r2SCAN meta-GGA predicts that silver incorporated on the lead sublattice (site 5 of 6) in monoclinic Pb₆S₂Se₃Te in Pm, #6 (substitution level 1/12) has a substitution energy of 1.7 eV.
GGA-PBEsol gives a substitutional selenium dopant in diamond (carbon) (substitution level 1/54) (remark: doubtful) a net spin moment of the cell of 0.215 μB and a largest spin moment on one atom of 0.028 μB.
GGA-PBEsol predicts that triclinic Li₂AlGaSeTe₃ in P1, #1 has a theoretical band gap of 1.8 eV.
GGA-PBEsol gives the (10-10) face of trigonal barium titanium manganese selenide (Ba₂TiMnSe₆) in P-3m1, #164 (18.0 Å slab) (remark: not the ground state) a work function of 4.1 eV.
GGA-PBEsol predicts that the (11-20) face of rhombohedral chromium aluminum fluoride (CrAlF₆) in R-3, #148 (9.9 Å slab) has a magnetic moment of 0.4 μB per atom.
r²SCAN+SOC gives bismuth incorporated on the tin sublattice in trigonal NbSnS₂Se₂ in P-3m1, #164 (substitution level 1/4) a density of states within about 0.4 eV of the Fermi level of 0.373 states/eV per atom.
r2SCAN meta-GGA predicts that the (100) surface of CoNi2Al4 in C2/m (4.4 Å film) has a density of states within about 0.2 eV of the Fermi level of 0.416 states/eV per atom.
r2SCAN meta-GGA predicts that the tetragonal intermetallic Ta₂MoPd(110) surface in P4/mmm, #123 (11.4 Å slab) has a surface energy of 2.3 J/m².